Relaxed structures from a DFT study of Fe on W's site at the ⟨100⟩ edge dislocation in W (Im-3m)

They can include metastable forms and reference structures, such as a clean host or a free molecule. Learned potentials proposed many of the starting structures, and made any amorphous part.

The defect in the dipole's cell (FeW587, net moment 2.6 μB), relaxed in PBEsol with the first 382 atoms held:
588
Lattice="33.445 0 0 0.0809 31.2054 2.2307 0 0 8.9226" pbc="T T T"
W 15.821 0.064 2.232
W 12.425 0.322 2.232
W 24.232 1.835 2.231
W 20.968 1.888 2.232
W 27.504 1.912 2.231
W 30.802 2.045 2.232
W 17.658 2.068 2.232
W 0.664 2.185 2.232
W 3.999 2.333 2.232
W 14.274 2.309 2.232
W 7.396 2.539 2.232
W 10.779 2.627 2.232
W 22.636 4.068 2.231
W 25.859 4.076 2.231
W 19.402 4.161 2.232
W 29.096 4.163 2.231
W 16.137 4.323 2.232
W 32.348 4.284 2.231
W 2.171 4.414 2.232
W 12.809 4.541 2.233
W 5.481 4.56 2.232
W 8.957 4.834 2.232
W 21.084 6.326 2.231
W 24.266 6.288 2.231
W 27.449 6.329 2.231
W 17.896 6.437 2.232
W 30.641 6.422 2.231
W 0.392 6.541 2.232
W 14.69 6.59 2.232
W 3.595 6.667 2.232
W 11.393 6.681 2.233
W 6.807 6.814 2.232
W 22.718 8.534 2.231
W 25.854 8.534 2.232
W 19.59 8.608 2.232
W 28.993 8.598 2.231
W 16.487 8.743 2.232
W 32.126 8.707 2.232
W 1.792 8.837 2.232
W 13.454 8.913 2.232
W 4.85 8.987 2.232
W 7.802 9.185 2.233
W 10.563 9.183 2.232
W 21.205 10.814 2.231
W 24.3 10.77 2.231
W 27.401 10.803 2.231
W 18.135 10.932 2.232
W 30.495 10.9 2.231
W 0.12 11.032 2.232
W 15.109 11.109 2.232
W 3.159 11.185 2.232
W 12.132 11.34 2.232
W 6.156 11.366 2.233
W 9.147 11.52 2.232
W 22.769 13.034 2.231
W 25.846 13.027 2.231
W 19.71 13.134 2.232
W 28.918 13.105 2.231
W 31.969 13.237 2.232
W 16.683 13.304 2.232
W 13.679 13.516 2.232
W 21.245 15.331 2.231
W 24.306 15.262 2.231
W 27.367 15.314 2.231
W 30.408 15.446 2.232
W 18.22 15.505 2.232
W 15.21 15.702 2.232
W 22.773 17.513 2.232
W 25.827 17.508 2.231
W 28.854 17.647 2.232
W 19.751 17.691 2.232
W 16.747 17.902 2.232
W 24.283 19.686 2.232
W 27.274 19.84 2.231
W 21.297 19.866 2.232
W 18.321 20.097 2.232
W 22.867 22.024 2.232
W 25.628 22.022 2.231
W 19.975 22.294 2.232
W 16.943 22.464 2.232
W 26.622 24.393 2.232
W 22.036 24.525 2.231
W 18.74 24.617 2.232
W 24.471 26.372 2.232
W 27.949 26.646 2.232
W 20.621 26.665 2.232
W 17.293 26.883 2.232
W 22.651 28.58 2.232
W 26.033 28.667 2.232
W 19.156 28.898 2.232
W 29.43 28.874 2.232
W 15.771 29.138 2.232
W 24.314 30.817 2.231
W 21.004 30.885 2.232
W 27.634 30.936 2.232
W 17.608 31.142 2.232
W 30.98 31.095 2.232
W 14.101 0.205 4.463
W 22.601 1.844 4.462
W 25.863 1.861 4.462
W 19.317 1.969 4.462
W 29.15 1.976 4.462
W 32.454 2.115 4.462
W 15.971 2.182 4.463
W 2.324 2.257 4.463
W 5.684 2.424 4.463
W 12.457 2.529 4.462
W 9.075 2.605 4.463
W 21.022 4.102 4.462
W 24.245 4.059 4.462
W 27.475 4.113 4.462
W 17.77 4.238 4.462
W 30.719 4.221 4.462
W 0.532 4.348 4.462
W 14.488 4.428 4.463
W 3.808 4.481 4.462
W 7.179 4.674 4.463
W 10.594 4.912 4.462
W 22.674 6.297 4.462
W 25.855 6.3 4.462
W 19.489 6.374 4.462
W 29.042 6.37 4.462
W 16.29 6.512 4.463
W 32.237 6.48 4.462
W 1.988 6.603 4.462
W 5.187 6.731 4.463
W 13.061 6.655 4.463
W 8.479 6.904 4.462
W 24.284 8.525 4.462
W 21.151 8.563 4.462
W 27.423 8.559 4.462
W 30.56 8.65 4.462
W 18.032 8.67 4.462
W 0.24 8.77 4.463
W 14.951 8.826 4.463
W 3.329 8.908 4.463
W 11.968 9.009 4.462
W 6.335 9.067 4.464
W 9.197 9.36 4.463
W 22.75 10.782 4.462
W 25.85 10.777 4.462
W 28.95 10.845 4.462
W 19.666 10.865 4.462
W 16.614 11.014 4.463
W 32.033 10.962 4.462
W 1.644 11.107 4.463
W 13.614 11.212 4.463
W 4.661 11.273 4.463
W 7.637 11.475 4.463
W 10.658 11.481 4.463
W 24.307 13.019 4.462
W 21.236 13.073 4.462
W 27.384 13.057 4.462
W 18.192 13.211 4.462
W 30.446 13.166 4.462
W 0.043 13.313 4.463
W 15.179 13.408 4.463
W 12.176 13.619 4.463
W 22.773 15.28 4.462
W 25.84 15.273 4.462
W 19.729 15.409 4.462
W 28.889 15.375 4.462
W 16.715 15.603 4.463
W 24.299 17.484 4.462
W 21.254 17.587 4.462
W 27.344 17.567 4.462
W 18.251 17.799 4.463
W 22.772 19.725 4.462
W 25.793 19.731 4.462
W 28.769 19.934 4.463
W 19.815 19.994 4.463
W 16.815 20.193 4.462
W 24.233 21.846 4.462
W 27.095 22.14 4.462
W 21.462 22.197 4.463
W 18.479 22.38 4.463
W 24.951 24.303 4.463
W 28.242 24.476 4.462
W 20.368 24.551 4.462
W 17.139 24.695 4.463
W 22.834 26.295 4.463
W 26.25 26.533 4.463
W 18.942 26.778 4.462
W 24.354 28.601 4.462
W 20.972 28.678 4.463
W 27.746 28.783 4.462
W 17.459 29.025 4.463
W 22.663 30.819 4.462
W 25.969 30.86 4.463
W 19.329 31.001 4.462
W 29.31 31.017 4.463
W 15.821 0.064 6.694
W 12.425 0.322 6.694
W 24.232 1.835 6.693
W 20.968 1.888 6.693
W 27.504 1.912 6.693
W 30.802 2.045 6.693
W 17.658 2.068 6.693
W 0.664 2.185 6.693
W 3.999 2.333 6.693
W 14.274 2.309 6.694
W 7.396 2.539 6.694
W 10.779 2.627 6.694
W 22.636 4.068 6.693
W 25.859 4.076 6.693
W 19.402 4.161 6.693
W 29.096 4.163 6.693
W 16.137 4.323 6.693
W 32.348 4.284 6.693
W 2.171 4.414 6.693
W 12.809 4.541 6.694
W 5.481 4.56 6.694
W 8.957 4.834 6.694
W 21.084 6.326 6.693
W 24.266 6.288 6.693
W 27.449 6.329 6.693
W 17.896 6.437 6.693
W 30.641 6.422 6.693
W 0.392 6.541 6.693
W 14.69 6.59 6.693
W 3.595 6.667 6.693
W 11.393 6.681 6.694
W 6.807 6.814 6.693
W 22.718 8.534 6.693
W 25.854 8.534 6.693
W 19.59 8.608 6.693
W 28.993 8.598 6.693
W 16.487 8.743 6.693
W 32.126 8.707 6.693
W 1.792 8.837 6.693
W 13.454 8.913 6.693
W 4.85 8.987 6.694
W 7.802 9.185 6.694
W 10.563 9.183 6.694
W 21.205 10.814 6.693
W 24.3 10.77 6.692
W 27.401 10.803 6.693
W 18.135 10.932 6.693
W 30.495 10.9 6.693
W 0.12 11.032 6.693
W 15.109 11.109 6.693
W 3.159 11.185 6.693
W 12.132 11.34 6.693
W 6.156 11.366 6.694
W 9.147 11.52 6.694
W 22.769 13.034 6.693
W 25.846 13.027 6.693
W 19.71 13.134 6.693
W 28.918 13.105 6.693
W 31.969 13.237 6.693
W 16.683 13.304 6.693
W 13.679 13.516 6.694
W 21.245 15.331 6.693
W 24.306 15.262 6.693
W 27.367 15.314 6.692
W 30.408 15.446 6.693
W 18.22 15.505 6.693
W 15.21 15.702 6.693
W 22.773 17.513 6.693
W 25.827 17.508 6.693
W 28.854 17.647 6.693
W 19.751 17.691 6.693
W 16.747 17.902 6.693
W 24.283 19.686 6.693
W 27.274 19.84 6.693
W 21.297 19.866 6.693
W 18.321 20.097 6.693
W 22.867 22.024 6.693
W 25.628 22.022 6.692
W 19.975 22.294 6.693
W 16.943 22.464 6.693
W 26.622 24.393 6.693
W 22.036 24.525 6.692
W 18.74 24.617 6.693
W 24.471 26.372 6.693
W 27.949 26.646 6.693
W 20.621 26.665 6.693
W 17.293 26.883 6.693
W 22.651 28.58 6.693
W 26.033 28.667 6.693
W 19.156 28.898 6.693
W 29.43 28.874 6.694
W 15.771 29.138 6.694
W 24.314 30.817 6.693
W 21.004 30.885 6.693
W 27.634 30.936 6.693
W 17.608 31.142 6.693
W 30.98 31.095 6.693
W 14.101 0.205 8.925
W 22.601 1.844 8.924
W 25.863 1.861 8.924
W 19.317 1.969 8.924
W 29.15 1.976 8.924
W 32.454 2.115 8.924
W 15.971 2.182 8.924
W 2.324 2.257 8.924
W 5.684 2.424 8.925
W 12.457 2.529 8.924
W 9.075 2.605 8.925
W 21.022 4.102 8.924
W 24.245 4.059 8.924
W 27.475 4.113 8.924
W 17.77 4.238 8.924
W 30.719 4.221 8.924
W 0.532 4.348 8.924
W 14.488 4.428 8.925
W 3.808 4.481 8.924
W 7.179 4.674 8.924
W 10.594 4.912 8.924
W 22.674 6.297 8.924
W 25.855 6.3 8.924
W 19.489 6.374 8.924
W 29.042 6.37 8.923
W 16.29 6.512 8.924
W 32.237 6.48 8.924
W 1.988 6.603 8.924
W 5.187 6.731 8.925
W 13.061 6.655 8.925
W 8.479 6.904 8.924
W 24.284 8.525 8.924
W 21.151 8.563 8.924
W 27.423 8.559 8.924
W 30.56 8.65 8.924
W 18.032 8.67 8.924
W 0.24 8.77 8.924
W 14.951 8.826 8.924
W 3.329 8.908 8.924
W 11.968 9.009 8.924
W 6.335 9.067 8.925
W 9.196 9.36 8.925
W 22.75 10.782 8.924
W 25.85 10.777 8.924
W 28.95 10.845 8.924
W 19.666 10.865 8.924
W 16.614 11.014 8.925
W 32.033 10.962 8.924
W 1.644 11.107 8.925
W 13.614 11.212 8.924
W 4.661 11.273 8.925
W 7.637 11.475 8.925
W 10.658 11.481 8.925
W 24.307 13.019 8.924
W 21.236 13.073 8.924
W 27.384 13.057 8.924
W 18.192 13.211 8.924
W 30.446 13.166 8.924
W 0.043 13.313 8.925
W 15.179 13.408 8.924
W 12.176 13.619 8.925
W 22.773 15.28 8.924
W 25.84 15.273 8.924
W 19.729 15.409 8.924
W 28.889 15.375 8.924
W 16.715 15.603 8.924
W 24.299 17.484 8.923
W 21.254 17.587 8.923
W 27.344 17.567 8.923
W 18.251 17.799 8.923
W 22.772 19.725 8.923
W 25.793 19.731 8.923
W 28.769 19.934 8.923
W 19.815 19.994 8.923
W 16.815 20.193 8.923
W 24.233 21.846 8.923
W 27.095 22.14 8.923
W 21.462 22.197 8.924
W 18.479 22.38 8.923
W 24.951 24.303 8.924
W 28.242 24.476 8.923
W 20.368 24.551 8.923
W 17.139 24.695 8.923
W 22.834 26.295 8.924
W 26.25 26.533 8.923
W 18.942 26.778 8.923
W 24.354 28.601 8.923
W 20.972 28.678 8.924
W 27.746 28.783 8.923
W 17.459 29.025 8.923
W 22.663 30.819 8.923
W 25.969 30.86 8.923
W 19.329 31.001 8.923
W 29.31 31.017 8.923
W 2.45 0.111 2.232
W 5.795 0.268 2.232
W 9.114 0.388 2.233
W 1.558 13.394 2.232
W 4.577 13.561 2.233
W 7.603 13.7 2.233
W 10.656 13.695 2.233
W 33.438 15.604 2.232
W 3.022 15.762 2.233
W 6.063 15.896 2.232
W 9.123 15.947 2.233
W 12.183 15.877 2.232
W 31.874 17.816 2.232
W 1.463 17.973 2.232
W 4.514 18.106 2.233
W 13.718 18.074 2.232
W 7.582 18.184 2.233
W 10.657 18.176 2.233
W 30.272 20.022 2.232
W 33.313 20.176 2.232
W 2.941 20.311 2.235
W 15.294 20.276 2.232
W 6.028 20.42 2.245
W 9.123 20.442 2.236
W 12.221 20.394 2.233
W 28.58 22.219 2.232
W 31.641 22.37 2.232
W 1.31 22.499 2.233
W 4.449 22.61 2.244
W 13.836 22.599 2.231
W 7.562 22.673 2.244
W 10.706 22.673 2.233
W 29.835 24.54 2.232
W 33.042 24.665 2.232
W 2.796 24.779 2.235
W 15.532 24.769 2.232
W 5.98 24.859 2.248
W 9.157 24.914 2.235
W 12.342 24.879 2.232
W 31.261 26.792 2.232
W 1.086 26.919 2.233
W 4.336 27.04 2.233
W 14.025 27.045 2.232
W 7.569 27.126 2.233
W 10.79 27.135 2.232
W 32.766 29.021 2.232
W 2.629 29.159 2.232
W 5.925 29.291 2.232
W 12.46 29.318 2.232
W 9.196 29.369 2.233
W 0.784 0.035 4.463
W 4.12 0.188 4.462
W 7.46 0.344 4.463
W 10.765 0.386 4.463
W 3.068 13.476 4.463
W 6.086 13.641 4.463
W 9.13 13.724 4.463
W 31.924 15.525 4.463
W 1.508 15.685 4.463
W 4.541 15.835 4.463
W 13.699 15.799 4.463
W 7.589 15.938 4.463
W 10.655 15.93 4.463
W 30.363 17.733 4.462
W 33.388 17.895 4.462
W 2.985 18.042 4.463
W 15.237 17.996 4.462
W 12.192 18.135 4.463
W 6.046 18.158 4.463
W 9.12 18.191 4.463
W 31.788 20.102 4.462
W 1.403 20.246 4.463
W 13.761 20.343 4.462
W 4.492 20.378 4.462
W 7.566 20.447 4.463
W 10.673 20.427 4.463
W 30.103 22.299 4.462
W 33.2 22.437 4.462
W 15.396 22.537 4.463
W 2.898 22.557 4.463
Fe 6.01 22.648 4.463
W 12.268 22.644 4.463
W 9.117 22.68 4.463
W 31.444 24.602 4.463
W 1.199 24.724 4.463
W 4.401 24.821 4.463
W 13.937 24.832 4.462
W 7.561 24.891 4.463
W 10.749 24.907 4.463
W 29.622 26.726 4.463
W 32.9 26.857 4.463
W 2.714 26.981 4.463
W 15.658 26.968 4.463
W 5.955 27.085 4.463
W 9.182 27.145 4.463
W 12.405 27.103 4.463
W 31.107 28.949 4.462
W 0.978 29.088 4.463
W 4.281 29.227 4.463
W 14.11 29.237 4.463
W 7.564 29.341 4.463
W 10.826 29.361 4.463
W 32.648 31.169 4.462
W 2.451 0.11 6.693
W 5.795 0.268 6.694
W 9.114 0.388 6.694
W 1.558 13.394 6.694
W 4.576 13.561 6.693
W 7.603 13.7 6.694
W 10.656 13.695 6.694
W 33.438 15.604 6.694
W 3.022 15.762 6.693
W 6.063 15.896 6.694
W 9.123 15.947 6.693
W 12.184 15.876 6.694
W 31.874 17.816 6.693
W 1.463 17.973 6.693
W 4.514 18.106 6.693
W 13.718 18.074 6.693
W 7.582 18.184 6.693
W 10.657 18.176 6.693
W 30.272 20.022 6.693
W 33.313 20.176 6.693
W 2.942 20.311 6.691
W 15.294 20.276 6.693
W 6.029 20.42 6.681
W 9.123 20.442 6.69
W 12.221 20.394 6.693
W 28.58 22.22 6.692
W 31.641 22.37 6.694
W 1.31 22.499 6.693
W 4.45 22.609 6.682
W 13.836 22.599 6.694
W 7.563 22.673 6.681
W 10.706 22.673 6.693
W 29.835 24.54 6.693
W 33.042 24.665 6.693
W 2.796 24.779 6.691
W 15.532 24.769 6.693
W 5.98 24.859 6.677
W 9.157 24.914 6.691
W 12.341 24.879 6.693
W 31.26 26.792 6.693
W 1.086 26.919 6.694
W 4.336 27.04 6.693
W 14.025 27.045 6.693
W 7.569 27.126 6.693
W 10.79 27.135 6.693
W 32.766 29.021 6.693
W 2.629 29.159 6.693
W 5.925 29.291 6.694
W 12.46 29.318 6.693
W 9.196 29.369 6.694
W 0.784 0.035 8.924
W 4.12 0.188 8.924
W 7.46 0.344 8.924
W 10.765 0.386 8.925
W 3.068 13.476 8.924
W 6.086 13.641 8.925
W 9.13 13.724 8.925
W 31.924 15.524 8.924
W 1.508 15.685 8.924
W 4.541 15.834 8.924
W 13.7 15.798 8.924
W 7.589 15.937 8.924
W 10.655 15.929 8.924
W 30.363 17.733 8.924
W 33.389 17.896 8.924
W 2.986 18.043 8.924
W 15.237 17.996 8.924
W 12.192 18.136 8.924
W 6.046 18.16 8.925
W 9.121 18.191 8.924
W 31.788 20.101 8.924
W 1.401 20.247 8.924
W 13.761 20.343 8.924
W 4.482 20.364 8.924
W 7.576 20.432 8.924
W 10.674 20.427 8.924
W 30.103 22.299 8.924
W 33.193 22.437 8.924
W 15.396 22.537 8.924
W 2.874 22.557 8.924
W 6.006 22.647 8.924
W 12.275 22.644 8.924
W 9.141 22.681 8.924
W 31.444 24.603 8.924
W 1.199 24.724 8.924
W 4.39 24.834 8.924
W 13.937 24.833 8.924
W 7.57 24.903 8.924
W 10.75 24.907 8.924
W 29.622 26.726 8.924
W 32.901 26.857 8.924
W 2.713 26.982 8.924
W 15.659 26.969 8.924
W 5.955 27.082 8.924
W 9.182 27.144 8.924
W 12.405 27.103 8.924
W 31.106 28.95 8.924
W 0.977 29.089 8.924
W 4.281 29.228 8.924
W 14.111 29.237 8.924
W 7.565 29.342 8.924
W 10.827 29.361 8.924
W 32.648 31.17 8.924

The defect in the perfect supercell (FeW251, net moment 2.6 μB), relaxed in PBEsol with the first 46 atoms held:
252
Lattice="22.0824 0 0 11.0412 20.0759 0 0 0 8.9226" pbc="T T T"
W 11.041 2.231 0
W 11.041 6.692 0
W 6.309 8.923 0
W 9.464 8.923 0
W 12.619 8.923 0
W 15.773 8.923 0
W 20.505 11.153 0
W 23.66 11.153 0
W 22.082 13.384 0
W 22.082 17.845 0
W 11.041 0 2.231
W 11.041 4.461 2.231
W 9.464 6.692 2.231
W 12.619 6.692 2.231
W 7.887 8.923 2.231
W 11.041 8.923 2.231
W 14.196 8.923 2.231
W 18.928 11.153 2.231
W 22.082 11.153 2.231
W 25.237 11.153 2.231
W 20.505 13.384 2.231
W 23.66 13.384 2.231
W 22.082 15.615 2.231
W 11.041 2.231 4.461
W 11.041 6.692 4.461
W 6.309 8.923 4.461
W 9.464 8.923 4.461
W 12.619 8.923 4.461
W 15.773 8.923 4.461
W 20.505 11.153 4.461
W 23.66 11.153 4.461
W 22.082 13.384 4.461
W 22.082 17.845 4.461
W 11.041 0 6.692
W 11.041 4.461 6.692
W 9.464 6.692 6.692
W 12.619 6.692 6.692
W 7.887 8.923 6.692
W 11.041 8.923 6.692
W 14.196 8.923 6.692
W 18.928 11.153 6.692
W 22.082 11.153 6.692
W 25.237 11.153 6.692
W 20.505 13.384 6.692
W 23.66 13.384 6.692
W 22.082 15.615 6.692
W 9.463 0 -0.001
W 12.619 0 0.001
W 15.782 0 0
W 18.953 -0.001 0
W 1.565 2.216 0
W 4.727 2.229 0
W 7.884 2.229 0
W 14.198 2.229 -0.001
W 6.307 4.461 0
W 9.463 4.461 0
W 12.619 4.461 0
W 15.775 4.46 0
W 18.93 4.458 -0.001
W 22.082 4.453 0
W 4.73 6.69 0
W 7.885 6.691 0
W 14.197 6.691 0
W 17.352 6.689 0
W 20.506 6.687 0
W 23.658 6.688 0
W 18.928 8.921 0
W 22.082 8.921 0
W 25.237 8.922 0
W 7.887 11.155 0
W 11.041 11.155 0
W 14.195 11.155 0
W 17.35 11.153 0
W 26.815 11.154 0
W 9.466 13.389 -0.001
W 12.617 13.389 -0.001
W 15.771 13.387 -0.001
W 18.926 13.385 0
W 25.238 13.385 0
W 28.394 13.387 0
W 14.193 15.618 -0.001
W 17.348 15.616 -0.001
W 20.504 15.615 0
W 23.66 15.615 0
W 26.816 15.616 0
W 29.971 15.619 0
W 15.767 17.849 -0.001
W 18.925 17.847 0
W 25.239 17.847 -0.001
W 12.606 17.865 -0.001
W 1.565 0 2.216
W 4.727 0 2.229
W 7.884 0 2.231
W 14.198 0 2.231
W 17.355 0 2.23
W 20.517 0.001 2.219
W 3.149 2.226 2.227
W 6.307 2.23 2.229
W 9.463 2.23 2.231
W 12.619 2.23 2.231
W 15.776 2.229 2.23
W 18.934 2.226 2.228
W 22.082 2.212 2.215
W 4.729 4.458 2.23
W 7.885 4.461 2.231
W 14.198 4.46 2.23
W 17.354 4.458 2.23
W 20.507 4.456 2.23
W 23.658 4.457 2.23
W 6.309 6.692 2.23
W 15.774 6.691 2.231
W 18.928 6.69 2.23
W 22.082 6.688 2.231
W 25.236 6.69 2.23
W 17.351 8.921 2.231
W 20.505 8.92 2.23
W 23.659 8.921 2.23
W 26.814 8.922 2.231
W 6.31 11.155 2.23
W 9.465 11.156 2.23
W 12.618 11.156 2.23
W 15.772 11.155 2.231
W 7.888 13.387 2.23
W 11.041 13.388 2.23
W 14.195 13.387 2.23
W 17.349 13.385 2.23
W 26.815 13.385 2.231
W 9.466 15.62 2.229
W 12.617 15.621 2.229
W 15.77 15.619 2.23
W 18.926 15.616 2.23
W 25.238 15.616 2.23
W 28.395 15.619 2.23
W 17.348 17.846 2.229
W 20.504 17.846 2.23
W 23.66 17.846 2.231
W 26.817 17.847 2.23
W 11.04 17.864 2.214
W 14.19 17.85 2.227
W 29.975 17.85 2.227
W 0 0 4.46
W 3.151 0 4.46
W 6.306 0 4.46
W 9.462 0 4.461
W 12.62 0 4.461
W 15.776 0 4.462
W 18.932 0 4.461
W 1.575 2.228 4.46
W 4.727 2.229 4.46
W 7.884 2.23 4.461
W 14.198 2.23 4.461
W 17.356 2.228 4.461
W 20.508 2.227 4.461
W 3.152 4.458 4.461
W 6.307 4.46 4.461
W 9.463 4.461 4.461
W 12.619 4.461 4.462
W 15.775 4.46 4.461
W 18.93 4.458 4.461
W 22.082 4.451 4.461
W 4.731 6.69 4.461
W 7.886 6.692 4.461
W 14.197 6.691 4.461
W 17.351 6.69 4.461
W 20.506 6.688 4.461
W 23.659 6.689 4.461
W 18.928 8.921 4.461
W 22.082 8.921 4.461
W 25.237 8.921 4.461
W 7.887 11.155 4.461
W 11.041 11.155 4.461
W 14.195 11.155 4.461
W 17.35 11.153 4.461
W 26.815 11.154 4.462
W 9.465 13.388 4.461
W 12.618 13.388 4.461
W 15.772 13.387 4.461
W 18.927 13.384 4.461
W 25.238 13.385 4.461
W 28.393 13.387 4.461
W 11.041 15.626 4.46
W 14.193 15.618 4.46
W 17.348 15.616 4.461
W 20.504 15.615 4.461
W 23.66 15.615 4.462
W 26.816 15.617 4.462
W 29.971 15.618 4.461
W 12.616 17.849 4.459
W 15.768 17.848 4.46
W 18.925 17.846 4.461
W 25.239 17.846 4.461
W 28.397 17.848 4.461
W 31.549 17.849 4.46
W 1.566 0 6.702
W 4.727 0.001 6.691
W 7.884 0 6.691
W 14.198 0 6.691
W 17.356 0 6.692
W 20.517 0 6.704
W 3.148 2.226 6.694
W 6.306 2.23 6.692
W 9.463 2.231 6.692
W 12.619 2.23 6.692
W 15.776 2.23 6.692
W 18.934 2.226 6.694
W 22.084 2.212 6.706
W 4.729 4.458 6.692
W 7.885 4.46 6.692
W 14.197 4.46 6.692
W 17.354 4.458 6.692
W 20.507 4.455 6.692
W 23.658 4.457 6.692
W 6.309 6.691 6.692
W 15.774 6.691 6.692
W 18.929 6.69 6.692
W 22.082 6.689 6.691
W 25.236 6.69 6.692
W 17.351 8.921 6.692
W 20.505 8.92 6.692
W 23.659 8.921 6.692
W 26.814 8.921 6.692
W 6.31 11.155 6.692
W 9.465 11.156 6.692
W 12.618 11.156 6.692
W 15.772 11.155 6.692
W 7.887 13.387 6.692
W 11.042 13.388 6.691
W 14.195 13.387 6.692
W 17.35 13.385 6.692
W 26.815 13.385 6.692
W 9.466 15.62 6.691
W 12.617 15.621 6.691
W 15.77 15.619 6.692
W 18.926 15.616 6.692
W 25.238 15.616 6.692
W 28.395 15.618 6.692
W 17.347 17.847 6.691
W 20.504 17.846 6.692
W 23.66 17.846 6.692
W 26.817 17.847 6.692
W 11.041 17.864 6.706
W 14.189 17.85 6.693
W 29.975 17.85 6.694
Fe 0 0 8.921
W 3.129 0.001 8.921
W 6.3 0 8.922
W 17.356 2.228 8.922
W 20.518 2.212 8.921
W 3.152 4.458 8.922
W 11.041 15.624 8.921
W 28.397 17.848 8.921
W 31.558 17.861 8.921
